Fe$_2$Si (space group P$\bar{3}$m1), +2.25% shear strain between [0001] and [11-20]; CHGNet 0.3.0 (machine-learned potential); lowest ω$_{opt}$(Γ) (< 0 if imaginary) 59.36 cm-1